First-principles data

Calculations on H incorporated on the N sublattice in β-silicon nitride (neutral defect at the 2c nitrogen position on the 3-fold axis, hydrogen off-site after relaxation, 1e20 defects per cm³, direction-averaged) with HSE06 (partly with r2SCAN force constants) + T-matrix and Boltzmann transport (remark: the same calculation in r2SCAN missed its lab check; this method makes the pure crystal's conductivity far too high; rough, as an atom is too loosely held to be harmonic) yield an increase in inverse thermal conductivity at 300 K of 7.7 m K/kW.